Calculated properties

With r2SCAN, we obtain for a (001) slab of orthorhombic perovskite cadmium metatitanate [Pnma, no. 62] a surface energy of 1.1 J/m². Calculations on a (10-13) slab of ZnGe2F6 [P-3, no. 147] with r2SCAN (remark: perhaps lowered by a distortion) yield a surface energy of 0.1 J/m². With r2SCAN, we obtain for a (110) slab of AuBa2O4 [I4/mmm, no. 139] a surface energy of 0.6 J/m². With r2SCAN+rVV10, we obtain for a (51-4) slab of bismuth disulfide [C2/m, no. 12] a surface energy of 0.4 J/m². Calculations on a (01-13) slab of Zr2N2S [P-3m1, no. 164] with r2SCAN yield a surface energy of 1.3 J/m². Calculations on a (001) slab of YB2C2 [P4/mbm, no. 127] with r2SCAN yield a surface energy of 1.8 J/m². With r2SCAN+rVV10, we obtain for a (11-23) slab of NaSiN [R3m, no. 160] (remark: may be polar) a surface energy of 1.0 J/m². With r2SCAN+rVV10, we obtain for a (010) slab of TiNa2Se3 [C2/m, no. 12] a surface energy of 0.5 J/m².